First-principles data

Q: What does harmonic transition-state theory on rev-vdW-DF2 give for loss of the Cl ligand from Al(N(CH3)2)Cl* to form Al(N(CH3)2)* and Cl* on Al-terminated gamma-TiAl(110) (remark: this method missed its lab check on barriers)?
A: The log10(k1/s⁻¹), forward step, T = 200 °C is 4.1, the log10(k1/s⁻¹), forward step, T = 300 °C is 5.6, the log10(k1/s⁻¹), forward step, T = 400 °C is 6.6 and the log10(k_rev/s⁻¹) at 300 °C, per site at unit coverages is 12.6.